First-principles data

compound  symmetry  system  theory  theoretical minimum direct band gap [eV]
Rb2Li2ZrTe4  C222  -  TASK  2.416
C6F8O4  No. 2  pressure: 3 GPa  DD-r2SCANH  7.093